Compound  Symmetry  Case  Functional  Remark  Result
MoV(110) surface  Pm-3m  12.9 Å thick film  r2SCAN meta-GGA  -  calculated band gap 0.00 eV
Al₃Yb(111) surface  Pm-3m  9.7 Å thick film  PET-OMat-S (machine-learned potential)  -  surface energy 1.09 J/m²
YSiO  R-3m  (11-20) surface, 9.4 Å film  rev-vdW-DF2  doubtful: it includes the strain energy of another functional's geometry  surface energy 1.53 J/m²
η2-CuAl  -  tin incorporated on the copper sublattice (site 3 of 3), substituted fraction x = 1/15  BEEF-vdW  doubtful: it includes the strain energy of another functional's geometry  substitution energy 2.53 eV
Sn₆GaBa₂(110) surface  Fm-3m  14.4 Å thick film  r2SCAN meta-GGA  -  mean distance to the nearest neighbour 3.094 Å; distance between the film's outermost nuclei 13.69 Å; shortest distance between two atoms 2.881 Å
RhAu4  -  (101) film, about 10 Å thick ({531} on the underlying cubic axes), with Cu for the outermost Au  DFT (PBEsol)  doubtful  density of states within about 0.2 eV of the Fermi level 0.842 states/eV per atom
AgPt₃Mo₄  Cmm2  neutral silver vacancy, supercell size: 32 atoms, reference: pure elements  DFT (PBEsol)  -  formation energy 1.31 eV
PdAgF6  P-1  O substituting for F (site 1 of 6), 1 in 36  DFT (PBEsol)  -  substitution energy 1.92 eV
Mo₃TiS₆Te₂  P1  neutral sulfur vacancy (site 5 of 6), supercell size: 24 atoms, reference: pure elements  PET-OMat-S (machine-learned potential)  doubtful: it includes the strain energy of another functional's geometry  formation energy 2.98 eV
hexagonal ZrO  -  cobalt incorporated on the zirconium sublattice (3-fold site), substituted fraction x = 1/18  HSEsol  -  density of states within about 0.4 eV of the Fermi level 0.167 states/eV per atom
GaMg₂  P-62m  -  r2SCAN-L  -  density of states within about 0.4 eV of the Fermi level 0.401 states/eV per atom
Ni₄CaO₈  R-3m  antimony incorporated on the nickel sublattice (site 2 of 2), substituted fraction x = 1/8  DFT-LDA  doubtful: it includes the strain energy of another functional's geometry  substitution energy -1.32 eV
Fr₃As(0001) surface  P6₃/mmc  5.7 Å thick film  HISS  -  calculated band gap 0.24 eV
SnPd₇Sb₂  Fmmm  germanium incorporated on the antimony sublattice, substituted fraction x = 1/6  SOGGA  doubtful: it includes the strain energy of another functional's geometry  substitution energy -0.21 eV
Cd2HgSeTe2  P3m1  neutral Cd vacancy (next to 4 Se), 36-atom cell, from the pure elements  TM  doubtful: it includes the strain energy of another functional's geometry  formation energy 2.86 eV
Ag2TeS3  Cc  Se substituting for S (site 3 of 3), 16.7% Se  HSE06 hybrid DFT  -  calculated widest gap near the Fermi level 2.375 eV; calculated gap between filled and empty levels 2.375 eV
PdAg₂O₂(110) surface  C2/m  8.5 Å thick film  GW (G0W0@r2SCAN)  -  calculated smallest direct gap 0.941 eV
Pt₂IrTi  P4/mmm  nickel incorporated on the platinum sublattice, substituted fraction x = 1/16  r2SCAN meta-GGA  -  substitution energy 0.51 eV
WPt2Cu  P4/mmm  neutral O interstitial, 32-atom cell  N12  -  density of states within about 0.4 eV of the Fermi level 0.535 states/eV per atom
Fe₂V₃Nb₃  Fmmm  -  HSE06 hybrid DFT  doubtful: it includes the strain energy of another functional's geometry  formation energy 0.31 eV per atom
Pd₅Hf₃(110) surface  P4/mmm  7.2 Å thick film  r2SCAN+D3(BJ)-ATM  doubtful  density of states within about 0.2 eV of the Fermi level 0.527 states/eV per atom
IrNaS₂  R-3m  antimony incorporated on the sulfur sublattice, substituted fraction x = 1/26  r2SCAN meta-GGA  -  lattice constant a 3.664 Å; lattice constant c 18.61 Å; mean distance from the doped site to its 3 nearest neighbours 2.563 Å; change in volume per atom 1.607 %
Al₂PAs  P3m1  silicon incorporated on the aluminum sublattice (site 5 of 8), substituted fraction x = 1/32  r2SCAN+rVV10  doubtful: the moment doesn't fit the electron count, so bands are partly filled on this k-mesh  net spin moment of the cell 0.778 μB; largest spin moment on one atom 0.117 μB
MnCo2Se6  C2/m  -  DFT-LDA  -  calculated band gap 0.00 eV
Pb₅Ba₃O₈  I4mm  -  SevenNet-0+D3(BJ) (machine-learned potential)  -  volume 19.7 Å³ per atom
AlZnY₂(110) surface  P4/mmm  10.0 Å thick film  HSE12+SOC  -  calculated band gap 0.00 eV
gahnite (Al₂ZnO₄)  -  -  HSE06 hybrid DFT  -  calculated widest gap near the Fermi level 5.981 eV; calculated gap between filled and empty levels 5.981 eV
SnAuSb₂  I-42d  neutral gold-on-antimony antisite, 32-site supercell  DFT (PBEsol)  -  density of states within about 0.4 eV of the Fermi level 0.446 states/eV per atom
ZnS  P3m1  bismuth incorporated on the sulfur sublattice (site 7 of 8), substituted fraction x = 1/24  DD-RSH-CAM  -  calculated gap between filled and empty levels 0.000 eV
IrMo₃  Pm-3n  lead incorporated on the iridium sublattice, 25% Pb doping  DFT-LDA  -  density of states within about 0.4 eV of the Fermi level 0.915 states/eV per atom
Al₁₆Rh₇Ti₆  Fm-3m  neutral aluminum-on-rhodium antisite (site 1 of 2), 29-site supercell  r2SCAN meta-GGA  -  mean outward shift of the defect site's first shell of neighbours 0.090 Å; largest shift of a host atom 0.090 Å
Sn4SSe7  -  Cl substituting for Se (site 7 of 7) in a sheet, 1 in 21  SCAN+rVV10  doubtful: it includes the strain energy of another functional's geometry  substitution energy -0.87 eV